Computed values

According to DFT-r2SCAN, a hydroxyl's O at interstitial H (charge -1; with two electrons trapped on metals) in low-density non-crystalline InGaZnO₄ (mass density 5.24 g/cm³) (remark: such values missed their lab check; a learned potential made the glass; some sites may ionize in a larger cell; some sites aren't minima in HSE06; most sites include a lasting rearrangement of the glass; most sites are probably less stable than at charge +1) has a size of the quadrupole coupling C_Q of ¹⁷O (mean over the 3 sites where it's bonded to 3 In) of 5.53 MHz, a 6-site mean of the magnitude of C_Q = eQV_zz/h for O-17 bound to 1 In and 1 Ga of 6.16 MHz, a 6-site mean of the magnitude of C_Q = eQV_zz/h for O-17 bound to 1 In and 1 Zn of 6.51 MHz and a 3-site mean of the magnitude of C_Q = eQV_zz/h for O-17 bound to 1 In and 2 Zn of 5.85 MHz.